DFT results

HSE run on Pt13Ag3 (P-6m2), neutral Ag monovacancy (V_Ag) (site 1 of 2), cell size N_atoms = 48 finished: density of states within about 0.4 eV of the Fermi energy = 0.747 states/eV per atom